Calculated properties

crystal; space group; system; theory; wavenumber of the lowest-lying optical phonon at the Brillouin zone centre (negative if imaginary) [cm^-1]
Pd7Tl intermetallic; Fm-3m; -; PET-MAD-S 1.6 (machine-learned potential); 75.94
V2Cu intermetallic; P-3m1; -; PET-OMat-S (machine-learned potential); 83.75
tetragonal CHN; -; at 2 GPa; PET-OMAD-S+D3(BJ) (machine-learned potential); 259.4
ordered Cs0.5K0.5O; C2/c; -; SevenNet-l3i5 (machine-learned potential); 45.77